Computed values

formula; space group; case; method; remark; result
bare, unpassivated amorphous InGaZnO4; -; "C atom (bonded to 2 H, C and Al; C-C 1.53 Å, C-Al 1.96 Å) of intact adsorbed AlEt3, areal coverage of 0.86 per square nanometer"; r2SCAN+rVV10; "one small patch, and a learned potential made the glass; at best metastable, as a reacted form is lower"; "bond length d(C-H) 1.10 Å; height relative to the topmost heavy atom of the surface before adsorption 0.4 Å"
silanol-terminated α-quartz SiO2(0001) slab (geminal SiOH: 9.7 nm⁻²); -; C atom (bonded to H, O and 2 C) of intact adsorbed AlMe2(OiPr), areal coverage of 0.70 per square nanometer; r2SCAN+rVV10; -; "bond length d(C-H) 1.10 Å; bond length d(C-O) 1.43 Å; interatomic distance between bonded C atoms 1.52 Å; height relative to the topmost heavy atom of the surface before adsorption 2.5 Å"
adsorbate-free Mo(110); -; C atom (bonded to H, 2 C and Mo, and to 2 Mo of the surface) of intact adsorbed Mo(C6H6)2, areal coverage of 0.89 per square nanometer; r2SCAN+rVV10; "partly dissociated, with a bond stretched by over 18%; at best metastable, as a reacted form is lower"; "bond length d(C-H) 1.24 Å; shortest C–C bond length 1.46 Å; maximum C–C bond length 1.48 Å; bond length d(C-Mo) 2.57 Å; closest C–Mo contact distance to the surface 2.21 Å; maximum C–Mo bond distance to the substrate 2.55 Å"
β-Si3N4(0001) with 6.0 NH2 and 6.0 NH per nm²; -; "C atom (in C9H24HfN3; bonded to 2 H, N and C; one of 3 alike) of the adsorbed product of the step N-H* + Hf(NEtMe)4 → N-Hf(NEtMe)3* + HNEtMe, coverage 0.67 per nm²"; r2SCAN+rVV10; the product may have lower forms; "bond length d(C-H) 1.10 Å; bond length d(C-N) 1.45 Å; interatomic distance between bonded C atoms 1.52 Å; height relative to the topmost heavy atom of the surface before adsorption 2.9 Å"
bare RuAl(110) surface; -; "C atom (bonded to 3 H and Si; one of 3 alike) of intact adsorbed SiMe3(OH), areal coverage of 1.00 per square nanometer"; r2SCAN+rVV10; -; "bond length d(C-H) 1.09 Å; bond length d(C-Si) 1.86 Å; height relative to the topmost heavy atom of the surface before adsorption 5.2 Å"
amorphous HfO2 with 6.7 OH per nm²; -; "C atom (bonded to H and 2 C; one of 5 alike) of intact adsorbed benzaldehyde, coverage 0.84 per nm²"; r2SCAN+rVV10; one small patch, and a learned potential made the glass; "bond length d(C-H) 1.08 Å; shortest C–C bond length 1.38 Å; maximum C–C bond length 1.40 Å; height relative to the topmost heavy atom of the surface before adsorption 0.2 Å"
bare Ir(111); -; "C atom (bonded to 2 H and C, and to Ir of the surface; one of 2 alike) of intact adsorbed C2H4, coverage 0.98 per nm²"; r2SCAN+rVV10; -; "bond length d(C-H) 1.09 Å; interatomic distance between bonded C atoms 1.49 Å; interatomic distance of the C-Ir bond (adsorbate to substrate) 2.13 Å; height relative to the topmost heavy atom of the surface before adsorption 2.1 Å"
H/Si0.5Ge0.5(100)-(2×1) with two H per dimer, one on each atom; -; "C atom (in C3H7O2; bonded to 3 H and C) of reacted EtCOOH (turned into C3H7O2 (with H from the slab, on Si)), areal coverage of 0.82 per square nanometer"; r2SCAN+rVV10; "one random arrangement of the alloy; other products may be lower"; "bond length d(C-H) 1.09 Å; interatomic distance between bonded C atoms 1.52 Å; height relative to the topmost heavy atom of the surface before adsorption 3.6 Å"
α-aluminium oxide; R-3c, No. 167; C-on-O substitution complexed with a H interstitial, charge state +3, C1 symmetry; RPBE at r2SCAN's lattice; -; carbon–hydrogen bond distance in the defect center 1.072 Å
bare W(110); -; "C atom (in C8H13Pt; bonded to H and 2 C, and to 2 W of the surface; one of 2 alike) of reacted Pt(MeCp)Me3 (split into C8H13Pt (on W) and CH3 (on W)), coverage 0.88 per nm²"; r2SCAN+rVV10; other products may be lower; "bond length d(C-H) 1.14 Å; shortest C–C bond length 1.49 Å; maximum C–C bond length 1.50 Å; closest C–W contact distance to the surface 2.22 Å; maximum C–W bond distance to the substrate 2.41 Å; height relative to the topmost heavy atom of the surface before adsorption 2.0 Å"
adsorbate-free Rh(111); -; C atom (bonded to H and 2 C, and to 2 Rh of the surface) of intact adsorbed Ru(EtCp)2, areal coverage of 1.01 per square nanometer; r2SCAN+rVV10; partly dissociated, with a bond stretched by over 18%; "bond length d(C-H) 1.15 Å; shortest C–C bond length 1.44 Å; maximum C–C bond length 1.47 Å; closest C–Rh contact distance to the surface 2.18 Å; maximum C–Rh bond distance to the substrate 2.24 Å; height relative to the topmost heavy atom of the surface before adsorption 1.8 Å"
dimerized Si(100) (2×1) fully covered by OH/H pairs, one per dimer, with the OH groups in line along one side of the row; -; "C atom (bonded to 2 H, C and Al; one of 3 alike) of intact adsorbed AlEt3, areal coverage of 0.85 per square nanometer"; r2SCAN+rVV10; -; "bond length d(C-H) 1.10 Å; interatomic distance between bonded C atoms 1.54 Å; bond length d(C-Al) 1.99 Å; height relative to the topmost heavy atom of the surface before adsorption 1.0 Å"
adsorbate-free Cu(111); -; "C atom (bonded to H, C and N; 3.0 Å above the adsorbate-free surface's top heavy atom) of intact adsorbed imidazole, areal coverage of 1.14 per square nanometer"; r2SCAN+rVV10; -; "bond length d(C-H) 1.08 Å; interatomic distance between bonded C atoms 1.36 Å; bond length d(C-N) 1.38 Å"
fluorinated wurtzite ZnO(10-10), with 11.9 F per nm²; -; "C atom (in CHO2; bonded to H and 2 O) of reacted HCOOH (split into CHO2 (on Zn) and H (on O)), coverage 0.75 per nm²"; r2SCAN+rVV10; "the surface is metastable, as it has a lower form; other products may be lower"; "bond length d(C-H) 1.10 Å; d_min(C–O) 1.23 Å; longest C–O bond 1.29 Å; height relative to the topmost heavy atom of the surface before adsorption 0.2 Å"
O-precovered Ru(0001) (0.25 ML, hcp sites, 2×2); -; "C atom (in C6H5S; bonded to H and 2 C, and to Ru of the surface; C-C 1.44 to 1.45 Å, C-surface Ru 2.20 Å; one of 3 alike) of reacted PhSH (split into C6H5S (on O and Ru) and H (on Ru)), areal coverage of 0.99 per square nanometer"; r2SCAN+rVV10; other products may be lower; "bond length d(C-H) 1.08 Å; height relative to the topmost heavy atom of the surface before adsorption 1.1 Å"
bare AlN(10-10) surface; -; "C atom (bonded to 3 H and Si; one of 3 alike) of intact adsorbed SiMe3(NMe2), areal coverage of 1.08 per square nanometer"; r2SCAN+rVV10; at best metastable, as a reacted form is lower; "bond length d(C-H) 1.09 Å; bond length d(C-Si) 1.86 Å; height relative to the topmost heavy atom of the surface before adsorption 2.8 Å"